ZrSi2 in Cmcm, F trapped at a vacancy of Si, the lowest of the inequivalent Si sites; PBEsol on rescaled r2SCAN geometries (remark: not checked against measurements); log10 of the vacancy-to-host-atom ratio at which half of the fluorine is trapped at 100 °C: -29.2; log10 of the vacancy-to-host-atom ratio at which half of the fluorine is trapped at 400 °C: -16.6; log10 of the vacancy-to-host-atom ratio at which half of the fluorine is trapped at 800 °C: -10.7
NbC in Fm-3m, F trapped at a vacancy of Nb; RPBE on rescaled r2SCAN geometries (remark: not checked against measurements); log10 of the vacancy-to-host-atom ratio at which half of the fluorine is trapped at 100 °C: -48.7; log10 of the vacancy-to-host-atom ratio at which half of the fluorine is trapped at 400 °C: -27.2; log10 of the vacancy-to-host-atom ratio at which half of the fluorine is trapped at 800 °C: -17.2
HfC in Fm-3m, bound F–vacancy pair, with the vacancy on the C site,; DFT-r2SCAN (remark: not checked against measurements); log10 of the vacancy-to-host-atom ratio at which half of the fluorine is trapped at 100 °C: -66.3; log10 of the vacancy-to-host-atom ratio at which half of the fluorine is trapped at 400 °C: -36.4; log10 of the vacancy-to-host-atom ratio at which half of the fluorine is trapped at 800 °C: -22.5
VSi2 in P6222, bound F–vacancy pair, with the vacancy on the V site,; RPBE on rescaled r2SCAN geometries (remark: not checked against measurements); log10 of the vacancy-to-host-atom ratio at which half of the fluorine is trapped at 100 °C: -36.2; log10 of the vacancy-to-host-atom ratio at which half of the fluorine is trapped at 400 °C: -20.5; log10 of the vacancy-to-host-atom ratio at which half of the fluorine is trapped at 800 °C: -13.2